compound & space group & system & functional & shear modulus [GPa] & Young's modulus [GPa] \\
\hline
MnAl$_3$N$_4$ & P$\bar{4}$3m & - & r2SCAN & 58 & 158 \\
Cu$_3$VO$_4$ & Cm & - & r²SCAN+U & 29 & 80 \\
Po$_3$Se$_4$ & P$\bar{1}$ & - & r²SCAN+rVV10 & 16 & 41 \\
ScIrSe$_3$ & P2$_1$/c & no spin & r2SCAN & 45.6 & 119 \\